HfSSe (S-Hf-Se from the top) on ZrS₂ halfway between AbC AcB and AbC BaC stacking, site order bottom to top, uppercase = anion, coherently strained layers / HSE06-D3(BJ) on r2SCAN+rVV10 geometries (remark: not checked against measurements; sensitive to the layer spacing, which this method didn't relax) / relative stacking energy (AbC AcB set to zero): 22.51 meV per unit cell
a bilayer of PtSSe (S-Pt-Se from the bottom) in AbC BaC stacking, sites lettered from the bottom, anions in capitals / HSE06-D3(BJ) on r2SCAN+rVV10 geometries (remark: not checked against measurements; sensitive to the layer spacing, which this method didn't relax) / relative stacking energy (AbC AcB set to zero): -14.36 meV per unit cell
bilayer of BiTeCl (Te-Bi-Cl from the bottom) in AbC CbA stacking, bottom-up stacking notation, uppercase anions / rev-vdW-DF2 (remark: not checked against measurements; sensitive to the choice of valence shells) / relative stacking energy (AbC AcB set to zero): 84.72 meV per unit cell / interlayer spacing d (between the facing atomic planes): 3.802 Å
MgBr₂ on ZrSe₂ in antiparallel stacking halfway between AbC AcB and AbC BaC, site order bottom to top, uppercase = anion, coherently strained layers / LDA (remark: not checked against measurements) / relative stacking energy (AbC AcB set to zero): 18.48 meV per unit cell / interlayer spacing d (between the facing atomic planes): 3.179 Å / electrostatic potential offset between vacuum plateaus (top minus bottom): 148.9 mV
antiparallel bilayer of CdI2-type ZnBr2 on SnSe2 midway between AbC AcB and AbC BaC stacking, site order bottom to top, uppercase = anion, coherently strained layers / LDA (remark: not checked against measurements) / relative stacking energy (AbC AcB set to zero): 15.53 meV per unit cell / interlayer spacing d (between the facing atomic planes): 3.188 Å / electrostatic potential offset between vacuum plateaus (top minus bottom): 127.5 mV
antiparallel bilayer of CdI2-type ZnBr2 on HfSe2 midway between AbC AcB and AbC BaC stacking, site order bottom to top, uppercase = anion, coherently strained layers / LDA (remark: not checked against measurements) / relative stacking energy (AbC AcB set to zero): 18.49 meV per unit cell / interlayer spacing d (between the facing atomic planes): 3.175 Å / electrostatic potential offset between vacuum plateaus (top minus bottom): 123.2 mV
CdCl₂ on SnSe₂ in antiparallel stacking halfway between AbC AcB and AbC BaC, site order bottom to top, uppercase = anion, coherently strained layers / rev-vdW-DF2 (remark: not checked against measurements; sensitive to the choice of valence shells) / relative stacking energy (AbC AcB set to zero): 13.50 meV per unit cell / interlayer spacing d (between the facing atomic planes): 3.195 Å
HfSSe (S-Hf-Se from the top) on HfS₂ halfway between AbC AcB and AbC BaC stacking, site order bottom to top, uppercase = anion, coherently strained layers / HSE06-D3(BJ) on r2SCAN+rVV10 geometries (remark: not checked against measurements; sensitive to the layer spacing, which this method didn't relax) / relative stacking energy (AbC AcB set to zero): 20.54 meV per unit cell
antiparallel MgI₂ bilayer at the midpoint of the sliding path from AbC AcB to AbC BaC, bottom-up stacking notation, uppercase anions / r2SCAN+rVV10 (remark: not checked against measurements) / relative stacking energy (AbC AcB set to zero): 13.40 meV per unit cell / interlayer spacing d (between the facing atomic planes): 3.708 Å
HfSSe-on-SnS₂ heterobilayer at a fractional upper-layer shift of 5/12 of the long unit-cell diagonal from the AbC CbA registry, HfSSe ordered S-Hf-Se bottom to top, upper-case anion and lower-case cation sites, lettered from below, strained to a common lattice, AbC AcB located at 1/3 / r2SCAN+rVV10 (remark: not checked against measurements) / relative stacking energy (AbC AcB set to zero): 5.81 meV per unit cell / interlayer spacing d (between the facing atomic planes): 3.163 Å / electrostatic potential offset between vacuum plateaus (top minus bottom): -18.5 mV
CdI₂-type ZnBr₂ on ZrSe₂ in antiparallel AbC BaC stacking, site order bottom to top, uppercase = anion, coherently strained layers / rev-vdW-DF2 (remark: not checked against measurements; sensitive to the choice of valence shells) / relative stacking energy (AbC AcB set to zero): 11.12 meV per unit cell / interlayer spacing d (between the facing atomic planes): 3.209 Å
a bilayer of SnSSe (Se-Sn-S from the bottom) on SnSSe (S-Sn-Se from the bottom) in AbC CbA stacking, sites lettered from the bottom, anions in capitals / HSE06-D3(BJ) on r2SCAN+rVV10 geometries (remark: not checked against measurements; sensitive to the layer spacing, which this method didn't relax) / relative stacking energy (AbC AcB set to zero): 128.24 meV per unit cell